Computed values

Sr₃Se₂S (Immm), positive charge carriers (holes) by r2SCAN with spin–orbit coupling → peak thermoelectric power factor per relaxation time at 600 K for a thermopower magnitude of 100 μV/K or more 19 ×10¹⁰ W/(m K² s)
lithium niobate-type ZnGeO₃, n-type conduction by r2SCAN with spin–orbit coupling → 600 K Seebeck coefficient when doped to 1e+18 carriers per cubic centimeter -410 μV K⁻¹, 600 K Seebeck coefficient when doped to 1e+19 carriers per cubic centimeter -219 μV K⁻¹, 600 K Seebeck coefficient when doped to 1e+20 carriers per cubic centimeter -74 μV K⁻¹
YBO3 (R-3c), at 300 K by r²SCAN → 50% quantile of the κL-weighted phonon frequency distribution 82 1/cm, 90% quantile of the κL-weighted phonon frequency distribution 192 1/cm
CdP2 (I4122), at 300 K by r²SCAN → 50% quantile of the κL-weighted phonon frequency distribution 35 1/cm, 90% quantile of the κL-weighted phonon frequency distribution 110 1/cm